Al2VO4 [P-3m1] by r²SCAN+U -> bulk modulus B 210 GPa